{"formula": "tetragonal AgBO4Si", "sg": "I-4, #82", "xc": "DFT-r2SCAN", "Ag RMS displacement per axis at 0 K [Å]": 0.042, "Si RMS displacement per axis at 0 K [Å]": 0.039, "B RMS displacement per axis at 0 K [Å]": 0.051, "O RMS displacement per axis at 0 K [Å]": 0.055}
{"formula": "monoclinic S4Ta", "sg": "C2/c, #15", "xc": "r2SCAN+rVV10", "Ta RMS displacement per axis at 0 K [Å]": 0.033, "S RMS displacement per axis at 0 K [Å]": 0.054}
{"formula": "monoclinic Ba2F10Mg3", "sg": "C2/m, #12", "xc": "DFT-r2SCAN", "Ba RMS displacement per axis at 0 K [Å]": 0.038, "Mg RMS displacement per axis at 0 K [Å]": 0.050, "F RMS displacement per axis at 0 K [Å]": 0.064}
{"formula": "trigonal CrF6MnNa", "sg": "P321, #150", "xc": "r2SCAN+U", "Na RMS displacement per axis at 0 K [Å]": 0.064, "Mn RMS displacement per axis at 0 K [Å]": 0.046, "Cr RMS displacement per axis at 0 K [Å]": 0.042, "F RMS displacement per axis at 0 K [Å]": 0.065}
{"formula": "wurtzite MgTe", "sg": "P63mc, #186", "xc": "r2SCAN+rVV10", "Mg RMS displacement per axis at 0 K [Å]": 0.064, "Te RMS displacement per axis at 0 K [Å]": 0.045}
{"formula": "InV(PO4)2", "sg": "C2/m", "xc": "r2SCAN+U", "In RMS displacement per axis at 0 K [Å]": 0.035, "V RMS displacement per axis at 0 K [Å]": 0.038, "P RMS displacement per axis at 0 K [Å]": 0.038, "O RMS displacement per axis at 0 K [Å]": 0.055}
{"formula": "tetragonal AlCo4Mn3", "sg": "I4/mmm, #139", "xc": "DFT-r2SCAN", "Mn RMS displacement per axis at 0 K [Å]": 0.037, "Co RMS displacement per axis at 0 K [Å]": 0.037, "Al RMS displacement per axis at 0 K [Å]": 0.046}
{"formula": "C2HN3", "sg": "Cmc21", "xc": "DFT-r2SCAN", "C RMS displacement per axis at 0 K [Å]": 0.042, "H RMS displacement per axis at 0 K [Å]": 0.121, "N RMS displacement per axis at 0 K [Å]": 0.043}